InGaSb (P63/mmc, no. 194) was studied in TM (remark: doubtful: the cell and its end members may not have kept one structure), where its energy of mixing from In2Sb and Ga2Sb in the P63/mmc structure equals 3.111 meV/atom.